Calculated properties

Task: estimate the rev-vdW-DF2 result for Ru(cod)(CO)3 adsorbed on Ru(0001) precovered with 1.3 cod per nm² (1.59 nm² cell, cod: 1,5-cyclooctadiene) (remark: an adsorbed state may be short-lived).
Answer: shortest Ru(adsorbate)–Ru(surface) bond length 2.67 Å, shortest adsorbate-to-substrate C–Ru bond distance 2.06 Å, shortest adsorbate-to-substrate O–Ru bond distance 2.16 Å, d_max(Ru-C) within the adsorbate 2.28 Å, longest C-C bond length in the adsorbate 1.54 Å and d_max(C-O) within the adsorbate 1.27 Å